Simulation summary

When the ligand substitution [Cu(H$_{2}$O)$_{6}$]²⁺ + CH$_{3}$O$_{3}$S⁻ ⇄ [Cu(CH$_{3}$O$_{3}$S)(H$_{2}$O)$_{5}$]⁺ + H$_{2}$O in aqueous medium (ligand, in any protonation state: methanesulfonate) is calculated with r²SCAN-D4/SMD//B3LYP-D4 with no outer waters (remark: the same calculation in ωB97M-V/SMD missed its lab check; the method's mean absolute error on like measurements is 8.8 log units), the log10 of the binding constant at 25 °C is 3.5.
When [Pb(H$_{2}$O)$_{6}$]²⁺ + HO$_{2}$⁻ = [Pb(HO$_{2}$)(H$_{2}$O)$_{4}$]⁺ + 2 H$_{2}$O (aqueous) (ligand, in any protonation state: peroxide) is calculated with PBE0-D3(BJ)/SMD//B3LYP-D4 with no outer waters (remark: the same calculation in ωB97M-V/SMD missed its lab check; the method's mean absolute error on like measurements is 8.8 log units), the log10 of the binding constant at 25 °C is 12.5.
When the aqueous equilibrium [Sn(H2O)5]²⁺ + C2H4O7P2⁴⁻ ⇌ [Sn(C2H4O7P2)(H2O)2]²⁻ + 3 H2O (ligand, in any protonation state: 1-hydroxyethane-1,1-diphosphonate) is calculated with ωB97M-V/SMD//B3LYP-D4 with no outer waters (remark: this method missed its lab check; the method's mean absolute error on like measurements is 8.1 log units), the log10 of the binding constant at 25 °C is 40.5 and the standard Gibbs energy of reaction at 25 °C is -231.2 kJ/mol.
We ran LC-ωPBE-D3(BJ)/SMD//B3LYP-D4 with no outer waters on the aqueous equilibrium [Co(H2O)6]³⁺ + C6H5O7³⁻ ⇌ [Co(C6H5O7)(H2O)3] + 3 H2O (ligand, in any protonation state: citrate) (remark: the same calculation in ωB97M-V/SMD missed its lab check; the method's mean absolute error on like measurements is 8.8 log units) and found that its log10 of the binding constant at 25 °C is 48.1.